sapphire (Al$_2$O$_3$), complex of a missing aluminum atom and aluminum-site carbon, charge -1, spin 1/2, about C1 symmetry, nucleus: Al with 6 O at 1.80 to 2.05 Å, 1.94 Å from the atom with the most spin
functional: DD-PBE0 on HSE06 geometries
remark: the isotropic part lacks core polarization
isotropic ²⁷Al hyperfine coupling a: -20.2 MHz
axial ²⁷Al hyperfine coupling b (A∥ = a + 2b): 1.12 MHz